First-principles data

[PET-OMat-S (machine-learned potential)] Al4AsSb3 in Cmmm, at 4 GPa: volume = 20 Å^3/atom
[DFT (PBEsol)] Mo2SSe3, ultrathin sheet (remark: doubtful): ionisation energy = 5.7 eV
[DFT (r2SCAN)] AsNbSe2Te2 in P-6m2, no. 187: electronic density of states near the Fermi level (within about 0.2 eV) = 0.665 states/eV per atom
[DFT (PBEsol)] W3Ti4MoSi8 in Pm, +0.8% biaxial strain in the (010) plane: volume = 14 Å^3/atom